Computed values

formula	case	method	remark	intrinsic activation energy (relative to the adsorbed reactant) [eV]	TS energy relative to separated reactants [eV]	reverse activation energy [eV]	effective barrier, defined as the largest rise from any state to a later state [eV]
amorphous SiO$_{2}$ with 4.1 F/nm²	etch step (*O)2SiF2 + Cl2(g) → (*O)SiClF2 + *OCl (Cl2 breaking the Si-O back bond; once the site has reacted with 1 HF), Si site, starting bonds (Å): F 1.56, F 1.57, O 1.60, O 1.60, cell 1.45 nm²	ωB97M-V//r²SCAN+rVV10	r2SCAN+rVV10 missed its lab check on barriers; a lower path may exist; one patch of a glass that a learned potential made; one site of one small amorphous model; the surface is metastable, as it has a lower form	3.61	3.31	2.05	3.61